First-principles data

SnAg2BeTe4 in I-42m, #121 was studied in WC, where its electronic density of states near the Fermi level (within about 0.2 eV) equals 0.217 states/eV per atom.

Within mBJ, Sc3RbK2Se6 in Cm, #8 is found to have a theoretical direct band gap of 2.665 eV.

Within optB86b-vdW, GaCuPt2 in Cmmm, #65 is found to have a V/N of 14.1 Å³ per atom.

Within PET-OMat-S (machine-learned potential), Sn2Zn3SiP6 in C2, #5 is found to have a V/N of 21.8 Å³ per atom.